| Compound | Space group | System | Method | Remark | Result |
|---|---|---|---|---|---|
| Cmc21 Si2N2O(110) on Pnma Sr2Ge(100) | - | - | r2SCAN+rVV10 | - | separation work 2.66 J m⁻²; shortest distance across the interface 2.35 Å; interfacial dipole 1.87 eV |
| film of hexagonal Mg(0001) on rhombohedral KYS₂(0001) | - | - | r2SCAN+rVV10 | this method failed a lab check: work of separation | separation work 0.193 J m⁻² |
| cubic Rh₂P(100)/cubic InAs(100) interface | - | - | r2SCAN+rVV10 with HSE06 band edges | this method failed a lab check: a barrier's change between two metals on one substrate | n-type Schottky barrier height -0.00225 eV; p-type Schottky barrier height 0.293 eV |
| film of cubic Pb(100) on hexagonal WN(0001) | - | - | r2SCAN+rVV10 | - | separation work 2.88 J m⁻²; shortest distance across the interface 2.87 Å; contact potential difference (CPD) -1.49 eV |
| film of tetragonal Ti₂N(110) on cubic VN(100) | - | - | r2SCAN+rVV10 | - | separation work 3.93 J m⁻²; shortest distance across the interface 1.92 Å; contact potential difference (CPD) -0.351 eV |
| magnesium zirconium trioxide | R3̄, #148 | partner: Ru(0001), face: (0 1 5) | r2SCAN with HSE06's edges | - | n-type Schottky barrier height with Ru(0001) (r2SCAN with HSE06 band edges) 2.56 eV; r2SCAN hole SBH in contact with Ru(0001) using band edges from HSE06 3.67 eV |
| P63mc ZnS(10-10) [4H polytype] on P-421m BaSe3(100) | - | - | r2SCAN+rVV10 | - | separation work 0.450 J m⁻²; shortest distance across the interface 2.48 Å; interfacial dipole 0.166 eV |
| film of cubic FeCo(110) on hexagonal AgAlO₂(101̄0) | - | - | r2SCAN+rVV10 | this method failed a lab check: work of separation | separation work 1.92 J m⁻² |
| LiPuAs2 | P21/m | - | DFT (r2SCAN) | - | energy released on reaction with solid magnesium 1.47 eV per Mg atom; first-step mass gain due to Mg uptake 6.1 % |
| rhombohedral Sb₂Te₃(0001)/trigonal SrZn₂P₂(0001) heterostructure | - | - | r2SCAN+rVV10 with HSE06 band edges | - | valence band offset (film relative to the substrate) -0.296 eV; conduction band offset (film relative to the substrate) -1.53 eV |
| cubic NiSi₂(111)/orthorhombic InGaN₂(010) [wurtzite (10-10)] interface | - | - | r2SCAN+rVV10 with HSE06 band edges | this method failed a lab check: a barrier's change between two metals on one substrate | n-type Schottky barrier height -0.256 eV; p-type Schottky barrier height 1.85 eV |
| P4/mmm TiAl(101) on R3m KBrO3(11-20) | - | - | r2SCAN+rVV10 | this method failed a lab check: work of separation | separation work 6.15 J m⁻² |
| Cmc21 Si2N2O(110) on Fm-3m HfO2(110), fit 2 | - | - | r2SCAN+rVV10 with HSE06 band edges | - | valence band offset (film relative to the substrate) 0.862 eV; conduction band offset (film relative to the substrate) 2.08 eV |
| tetragonal SrS₂(100)/TiO₂(100) [P4₂/mnm] heterostructure | - | - | r2SCAN+rVV10 with HSE06 band edges | - | valence band offset (film relative to the substrate) 2.19 eV; conduction band offset (film relative to the substrate) 1.20 eV |
| film of hexagonal V₂AlC(0001) on tetragonal AgInSe₂(101) | - | - | r2SCAN+rVV10 | this method failed a lab check: work of separation | separation work 2.94 J m⁻² |
| film of tetragonal CuMnAs(001) on cubic TbAs(100) | - | - | r2SCAN+rVV10 | - | separation work 1.92 J m⁻²; shortest distance across the interface 2.35 Å; contact potential difference (CPD) 0.925 eV |